the reaction CCHCHCHCCHC* + O* → CCHCCHCHCC* + OH* on Ru(10-11) by RPBE//rev-vdW-DF2 (remark: not checked against measurements) → energy of reaction with all species adsorbed separately 0.76 eV
dissociation step *COOH → *CO + *OH on the (111) facet of Rh by RPBE//rev-vdW-DF2 (remark: not checked against measurements) → energy of reaction with all species adsorbed separately -0.34 eV
surface reaction MoO$_2$I$_2$(ads) + Al(ads) → MoO$_2$I(ads) + AlI(ads) on Mo(321) by optB88-vdW//rev-vdW-DF2 (remark: this method puts whole depositions too far uphill) → energy of reaction with all species adsorbed separately 0.15 eV
reaction cyclo[CH2CH2CH2CH2CH2]* → cyclo[CH2CH2CH2CH2CH]* + H* on Si-terminated C49-TiSi2(021) (axes a < c < b) by RPBE//rev-vdW-DF2 (remark: not checked against measurements) → energy of reaction with all species adsorbed separately -0.03 eV
MoO$_2$Cl$_2$* → MoOCl$_2$* + O* on the Si-terminated (10$\bar{1}$1) surface of hexagonal MoSi$_2$ by r2SCAN+rVV10//rev-vdW-DF2 (remark: this method puts whole depositions too far uphill) → energy of reaction with all species adsorbed separately -0.38 eV
a-SiC:H with 42 at.% H (modeled as Si$_{40}$C$_{44}$H$_{60}$), reaction Si-CH3 + H2O → Si-OH + CH4 of one molecule with one Si-CH3 bond, for a single Si–C bond of 1.88 Å chosen as representative, the attacked Si having 1 H and 3 C nearest neighbours and the leaving C having 3 H and 1 Si, at 109°, 111° and 115° to the bond by r2SCAN+rVV10 (remark: this method missed its lab check on reaction energies; the glass is a bond-switching model) → E(reacted glass) + E(gas-phase by-product) − E(pristine glass) − E(gas-phase reactant) -1.31 eV
reaction step from WCl$_5$* and AlH$_2$* to WCl$_4$* and AlH$_2$Cl* on the W(110) facet by r2SCAN+rVV10//rev-vdW-DF2 (remark: this method puts whole depositions too far uphill) → energy of reaction with all species adsorbed separately -1.00 eV
OH-terminated amorphous SiO$_2$ (4.1 OH nm⁻²), reaction [C2H3O2]* + MoOF4 → F* + [C2H3O2]MoOF3 at a full inhibitor layer of acetic acid (bound by AcOH + OH* → C2H3O2* + H2O; 3.4 per nm²), less one molecule per cell,, supercell area of 1.45 nm² by HSE06-D3(BJ)//r2SCAN+rVV10 (remark: not checked against measurements; one patch of a glass that a learned potential made; the slab has a lower form) → ΔE$_{rxn}$ (separated reactants → adsorbed products) -0.94 eV, ΔE$_{rxn}$ (separated reactants → separated products) -0.15 eV
surface reaction CH$_3$NH_ads → CH$_2$NH_ads + H_ads on Ti$_5$Si$_3$(0001), Si/Ti termination by rev-vdW-DF2 (remark: not checked against measurements; the program warned about an electronic state) → energy of reaction with all species adsorbed separately -0.96 eV
amorphous hydrogenated silicon carbonitride (a-SiCN:H) containing 39 at.% hydrogen (Si$_{36}$N$_{22}$C$_{28}$H$_{54}$ model), reaction Si-C + H2O → Si-OH + H-C of one molecule with one Si-C bond, at one 1.91 Å Si–C bond selected for a low transition-state energy, attacked Si coordinated by 1 N and 3 C, leaving C by 4 Si at 99°, 102° and 108° to that bond by rev-vdW-DF2 on r2SCAN+rVV10 geometries (remark: the same calculation in r2SCAN+rVV10 missed its lab check on reaction energies; the glass is a bond-switching model) → energy change on reaction, starting from the free gas and the gas-free glass (negative when favoured) -0.14 eV
conversion of adsorbed AlH(CH$_3$)$_2$Br and adsorbed TaBr$_4$ into adsorbed Al(CH$_3$)$_2$Br and adsorbed TaHBr$_4$ on Al-terminated Al$_3$Ta(110) by rev-vdW-DF2 (remark: this method puts whole depositions too far uphill) → energy of reaction with all species adsorbed separately 0.01 eV
surface reaction *HF → *F + *H on the Ir(211) surface already carrying 14.6 fluorine atoms per nm², A = 1.09 nm² by r2SCAN+rVV10//rev-vdW-DF2 (remark: not checked against measurements; an adsorbed state may be short-lived; the layer rearranges into a higher form than its reference, and a lower one may exist; the layer has a lower arrangement that the search missed) → energy of reaction with all species adsorbed separately 0.79 eV
reaction Ti(NH2)(Cp)* + H* → Ti(NH2)* + CpH* on N/Ti-terminated TiN(100) by RPBE//rev-vdW-DF2 (remark: this method puts whole depositions too far uphill) → energy of reaction with all species adsorbed separately 2.36 eV
surface decomposition of TaF$_4$* to TaF$_3$* + F* on the Si termination of TaSi$_2$(10$\bar{1}$2) by rev-vdW-DF2 (remark: this method puts whole depositions too far uphill) → energy of reaction with all species adsorbed separately 0.28 eV
amorphous phase of InGaZnO$_4$, reaction In-O + H2O → In-OH + H-O of one molecule with one In-O bond, mean value for 3 representative bonds by r2SCAN+rVV10 (remark: this method missed its lab check on reaction energies; a learned potential made the glass; the search is unsure in glasses with a metal; at some sites the attacked bond doesn't fully break; at some sites the search may have missed a lower form) → energy change on reaction, starting from the free gas and the gas-free glass (negative when favoured) 0.70 eV
bare Cu(111), reaction Ru(EtCp)2 → C14H17Ru* + H* (by C-H scission; Ru(EtCp)2 = bis(ethylcyclopentadienyl)ruthenium), 0.88 nm² cell by rev-vdW-DF2//r2SCAN+rVV10 (remark: not checked against measurements) → ΔE$_{rxn}$ (separated reactants → adsorbed products) -0.47 eV